SiH3SiH2 adsorbed on Cl-precovered Ir(111) with 7.8 Cl atoms per nm², surface cell area 1.03 nm² | rev-vdW-DF2 (remark: a bond is so stretched that an adsorbate may be little more than its pieces; the search may have missed a lower arrangement of the layer) | adsorbate net charge from Bader charge analysis 2.19 e | Δφ on adsorption -0.34 eV | wavenumber of the stiffest harmonic adsorbate mode 2203 1/cm
CCHCHCHC* → CCHCHCC* + H* on Al-precovered Al/Co-terminated CoAl(110) (13.2 Al/nm²), surface cell area 0.91 nm² | r2SCAN+rVV10//rev-vdW-DF2 (remark: the same calculation in rev-vdW-DF2 missed its lab check on clean surfaces' barriers; the surface itself rearranges; the slab's lower magnetic state isn't used) | forward activation barrier from the adsorbed reactant 1.41 eV | reverse reaction barrier with respect to separately adsorbed products 1.16 eV | transition-state energy relative to that on the clean surface, both referenced to the gas phase 1.10 eV
HfZrO4 (Pc), defect pair of Hf-site Al and O-site F, polar orthorhombic phase, Hf and Zr in alternate (001) planes, charge +1, spin 1/2, on the O site with 2 Hf and 1 Zr at a mean 2.11 Å, about C1 symmetry, nucleus: Al with 5 O at 1.84 to 1.96 Å, part of the defect, 1.96 Å from the atom with the most spin | HSE (remark: a lower, rearranged state exists; the sign means little, as η is near 1) | quadrupole coupling constant CQ(²⁷Al) 3.93 MHz | asymmetry parameter η 0.99
regular As-As bond with an added H atom near the Al2O3/As-terminated GaAs(001) interface, 1.0 Å beneath the top (001) surface of GaAs, As-terminated, in contact with Al2O3, interface 1 | HISS (remark: one site in one model; includes a wider rearrangement of the stack; the same calculation in HSE06 missed its lab check) | thermodynamic charge-state transition energy (+1/-1) from the valence band top of GaAs 0.43 eV